{"formula": "MgZnO2", "sg": "Pmc21", "case": "Li on Mg's site, an ordered alloy", "xc": "r²SCAN with HSE06 band edges + a polaron self-interaction correction", "remark": "the host's gap may be too narrow; this method missed its lab check", "transition level above valence band (0/-1) [eV]": 1.21, "transition level below conduction band (0/-1) [eV]": 2.66}
{"formula": "Al3GaP4", "sg": "P-43m", "case": "interstitial Au atom (Au_i), ordered alloy", "xc": "DD-RSH-CAM", "remark": "a lower state may be missing; spin-orbit coupling matters here, and is left out; less sure for a partly filled d or f shell; this method missed its lab check", "transition level above valence band (+1/-1) [eV]": 1.84, "transition level below conduction band (+1/-1) [eV]": 0.62}
{"formula": "HZO (HfZrO4)", "sg": "Cmmm", "case": "Ca at the Hf position (CaHf)", "xc": "DD-RSH-CAM", "transition level above valence band (+1/-1) [eV]": 1.36, "transition level below conduction band (+1/-1) [eV]": 5.16, "transition level above valence band (-1/-2) [eV]": 1.65, "transition level below conduction band (-1/-2) [eV]": 4.87}
{"formula": "rhombohedral YOF", "sg": "R-3m", "case": "Er on Y's site", "xc": "r²SCAN with HSE06 band edges", "remark": "the carriers may be the host's own; a charge may not be stable; the host's gap may be too narrow; the carriers probably lie mostly on the host's atoms; 4f levels left out", "transition level above valence band (0/-1) [eV]": 6.26, "transition level below conduction band (0/-1) [eV]": 0.38}
{"formula": "alpha-quartz silicon dioxide", "case": "pair made of Zr at the Si position and a native O interstitial (Zr_Si–O_i), overall spin moment 1 μB when the defect charge is -1, 0 μB when it is -2, metastable arrangement when it is -1", "xc": "HSE06", "transition level above valence band (-1/-2) [eV]": 4.11, "transition level below conduction band (-1/-2) [eV]": 3.71}
{"formula": "HfO2", "sg": "Pca21", "case": "C on O's site next to Y on Hf's site, in its lowest form at each charge", "xc": "r2SCAN", "remark": "its two charges lie on unlike sites or axes; not checked against measurements", "transition level above valence band (0/-1) [eV]": 2.57, "pressure coefficient of the transition level's height above the valence band (0/-1) [meV/GPa]": 8, "pressure coefficient of the transition level's depth below the conduction band (0/-1) [meV/GPa]": 3}
{"formula": "Al7BN8", "sg": "Cm", "case": "Ba at the Al position (BaAl), alloy with ordered site occupancy, 4b crystallographic site with 4 adjacent nitrogen atoms, 1.90 Å away on average", "xc": "DD-RSH-CAM", "remark": "a lower state may be missing; this method missed its lab check", "transition level above valence band (0/-1) [eV]": 2.10, "transition level below conduction band (0/-1) [eV]": 3.79}
{"formula": "4H-silicon carbide", "case": "pair made of Be at the Si position and an interstitial O atom (Be_Si–O_i), most favourable atomic arrangement for each defect charge", "xc": "r2SCAN", "remark": "its two charges lie on unlike sites or axes; not checked against measurements", "transition level above valence band (0/-1) [eV]": 0.86, "pressure coefficient of the transition level's height above the valence band (0/-1) [meV/GPa]": 21, "pressure coefficient of the transition level's depth below the conduction band (0/-1) [meV/GPa]": -19}
{"formula": "InAl3P4", "sg": "P-43m", "case": "Li on In's site, an ordered alloy", "xc": "r²SCAN with HSE06 band edges + a polaron self-interaction correction", "remark": "may be too deep; the host's gap may be too narrow", "transition level above valence band (-1/-2) [eV]": 1.04, "transition level below conduction band (-1/-2) [eV]": 1.36}
{"formula": "β-silicon nitride", "sg": "P63/m", "case": "Tc at the Si position (TcSi), overall spin moment 1 μB when the defect charge is -2, 0 μB when it is -3, metastable arrangement when it is -2", "xc": "HSE06", "remark": "one charge is never the lowest (negative U)", "transition level above valence band (-2/-3) [eV]": 3.38, "transition level below conduction band (-2/-3) [eV]": 2.39}
{"formula": "cassiterite (stannic oxide)", "case": "S at the O position (SO), spin magnetic moments of 1 and 0 μB in charge states +5 and +4, respectively", "xc": "HSE06", "remark": "one charge is never the lowest (negative U); the same atoms are lower as another defect; it has rearranged away from the named sites; an unsure charge correction", "transition level above valence band (+5/+4) [eV]": 0.66, "transition level below conduction band (+5/+4) [eV]": 2.21}
{"formula": "an extra Ga atom in silicon-rich hydrogenated amorphous silicon nitride (SiN:H) with 13% H", "case": "mean over cells' lowest sites", "xc": "r2SCAN", "remark": "not checked against measurements; the glass is a bond-switching model", "transition level above valence band (+1/0) [eV]": 1.71}